N2O adsorbed on Cl-precovered Ru(0001) with 5.9 Cl atoms per nm², surface cell area 1.02 nm²
functional: optB88-vdW//rev-vdW-DF2
remark: the same calculation in rev-vdW-DF2 missed its lab check on clean surfaces; an adsorbed state may be short-lived
adsorption energy penalty vs. the clean surface (positive = weaker binding): 0.44 eV

RhCl(PF3)2 adsorbed on Rh(211) precovered with 7.9 O per nm², 1.78 nm² cell
functional: RPBE//rev-vdW-DF2
remark: the same calculation in rev-vdW-DF2 missed its lab check on clean surfaces; the surface itself rearranges; the layer rearranges into a higher form than its reference, and a lower one may exist; it may split as it lands; a bond is so stretched that an adsorbate may be little more than its pieces; an adsorbed state may be short-lived
adsorption energy penalty vs. the clean surface (positive = weaker binding): 1.63 eV

CH2 adsorbate on Ir(111) predosed with 1.9 hfac per square nanometre, 1.61 nm² cell, hfac: hexafluoroacetylacetonate
functional: RPBE//rev-vdW-DF2
remark: the same calculation in rev-vdW-DF2 missed its lab check on clean surfaces; an adsorbed state may be short-lived; the clean surface's cell may differ in width
adsorption energy penalty vs. the clean surface (positive = weaker binding): 0.12 eV

HI on CO-precovered Mo(110) (12.5 CO/nm²), surface cell area 1.12 nm²
functional: r²SCAN+rVV10//rev-vdW-DF2
remark: the same calculation in rev-vdW-DF2 missed its lab check on clean surfaces; an adsorbed state may be short-lived; it binds differently on the clean surface
adsorption energy penalty vs. the clean surface (positive = weaker binding): 0.85 eV